[PET-OMAD-S (machine-learned potential)] Y3PdIn2 [#164]: elastic stiffness c44 = 18.39 GPa, polycrystalline Poisson's ratio ν (Hill average) = 0.418, longitudinal sound speed in the polycrystalline material = 3.485 km s⁻¹, transverse acoustic velocity vT in polycrystalline form = 1.306 km s⁻¹, Debye temperature derived from elastic moduli = 152.9 K
[SevenNet-0 (machine-learned potential)] CaGd2InS [#123] (remark: not the ground state): elastic stiffness c44 = 10.01 GPa, polycrystalline Poisson's ratio ν (Hill average) = 0.352, longitudinal sound speed in the polycrystalline material = 4.065 km s⁻¹, transverse acoustic velocity vT in polycrystalline form = 1.942 km s⁻¹, Debye temperature derived from elastic moduli = 210.4 K
[PET-MAD-S 1.6 (machine-learned potential)] Y3Sc3CuSi2 [#189]: elastic stiffness c44 = 51.73 GPa, polycrystalline Poisson's ratio ν (Hill average) = 0.298, longitudinal sound speed in the polycrystalline material = 5.153 km s⁻¹, transverse acoustic velocity vT in polycrystalline form = 2.764 km s⁻¹, Debye temperature derived from elastic moduli = 324.8 K
[PET-OMAD-S (machine-learned potential)] Hf2NbMo3 [#166]: elastic stiffness c44 = 40.62 GPa, polycrystalline Poisson's ratio ν (Hill average) = 0.377, longitudinal sound speed in the polycrystalline material = 4.506 km s⁻¹, transverse acoustic velocity vT in polycrystalline form = 2.002 km s⁻¹, Debye temperature derived from elastic moduli = 256.8 K
[PET-OMat-S (machine-learned potential)] MgLa2InN [#123]: elastic stiffness c44 = 54.22 GPa, polycrystalline Poisson's ratio ν (Hill average) = 0.241, longitudinal sound speed in the polycrystalline material = 4.465 km s⁻¹, transverse acoustic velocity vT in polycrystalline form = 2.609 km s⁻¹, Debye temperature derived from elastic moduli = 298.1 K
[PET-MAD-S 1.6 (machine-learned potential)] BaPdInGa [#160]: elastic stiffness c44 = 21.13 GPa, polycrystalline Poisson's ratio ν (Hill average) = 0.322, longitudinal sound speed in the polycrystalline material = 3.505 km s⁻¹, transverse acoustic velocity vT in polycrystalline form = 1.794 km s⁻¹, Debye temperature derived from elastic moduli = 199.8 K
[PET-OMat-S (machine-learned potential)] RbBaAs [#194]: elastic stiffness c44 = 20.22 GPa, polycrystalline Poisson's ratio ν (Hill average) = 0.257, longitudinal sound speed in the polycrystalline material = 3.018 km s⁻¹, transverse acoustic velocity vT in polycrystalline form = 1.726 km s⁻¹, Debye temperature derived from elastic moduli = 172.9 K
[HSE06] MgNi2Cu3 [#191]: elastic stiffness c44 = 52.13 GPa, polycrystalline Poisson's ratio ν (Hill average) = 0.292, longitudinal sound speed in the polycrystalline material = 5.300 km s⁻¹, transverse acoustic velocity vT in polycrystalline form = 2.871 km s⁻¹, Debye temperature derived from elastic moduli = 402.0 K
[PET-OMat-S (machine-learned potential)] Ca2CdP2 [#156]: elastic stiffness c44 = 35.63 GPa, polycrystalline Poisson's ratio ν (Hill average) = 0.262, longitudinal sound speed in the polycrystalline material = 4.914 km s⁻¹, transverse acoustic velocity vT in polycrystalline form = 2.792 km s⁻¹, Debye temperature derived from elastic moduli = 318.2 K
[PET-MAD-S 1.6 (machine-learned potential)] TlHF2 [R-3m]: elastic stiffness c44 = 1.31 GPa, polycrystalline Poisson's ratio ν (Hill average) = 0.441, longitudinal sound speed in the polycrystalline material = 2.300 km s⁻¹, transverse acoustic velocity vT in polycrystalline form = 0.749 km s⁻¹, Debye temperature derived from elastic moduli = 94.51 K
[PET-OMat-S (machine-learned potential)] YZrPt4Al2 [P-6m2]: elastic stiffness c44 = 50.15 GPa, polycrystalline Poisson's ratio ν (Hill average) = 0.335, longitudinal sound speed in the polycrystalline material = 4.326 km s⁻¹, transverse acoustic velocity vT in polycrystalline form = 2.155 km s⁻¹, Debye temperature derived from elastic moduli = 273.7 K
[PBEsol] Na3Ag3Sb2 [#166]: elastic stiffness c44 = 11.82 GPa, polycrystalline Poisson's ratio ν (Hill average) = 0.296, longitudinal sound speed in the polycrystalline material = 3.034 km s⁻¹, transverse acoustic velocity vT in polycrystalline form = 1.634 km s⁻¹, Debye temperature derived from elastic moduli = 185.8 K
[PET-OMAD-S (machine-learned potential)] Ag2HgSiTe4 [#121]: elastic stiffness c44 = 18.52 GPa, frequency of the highest optical mode at Γ in the computed cell = 337.4 1/cm, polycrystalline Poisson's ratio ν (Hill average) = 0.358, longitudinal sound speed in the polycrystalline material = 3.143 km s⁻¹, transverse acoustic velocity vT in polycrystalline form = 1.477 km s⁻¹, Debye temperature derived from elastic moduli = 157.9 K
[PET-OMAD-S (machine-learned potential)] barium metatantalate [#162]: elastic stiffness c44 = 37.08 GPa, polycrystalline Poisson's ratio ν (Hill average) = 0.306, longitudinal sound speed in the polycrystalline material = 4.640 km s⁻¹, transverse acoustic velocity vT in polycrystalline form = 2.455 km s⁻¹, Debye temperature derived from elastic moduli = 327.9 K
[EAM (force field)] Ti3Mo3PtAl [R3]: elastic stiffness c44 = 83.10 GPa, polycrystalline Poisson's ratio ν (Hill average) = 0.329, longitudinal sound speed in the polycrystalline material = 5.535 km s⁻¹, transverse acoustic velocity vT in polycrystalline form = 2.793 km s⁻¹, Debye temperature derived from elastic moduli = 363.8 K
[PET-OMat-S (machine-learned potential)] CaNi2GaSi [#107]: elastic stiffness c44 = 43.72 GPa, polycrystalline Poisson's ratio ν (Hill average) = 0.342, longitudinal sound speed in the polycrystalline material = 4.930 km s⁻¹, transverse acoustic velocity vT in polycrystalline form = 2.415 km s⁻¹, Debye temperature derived from elastic moduli = 319.1 K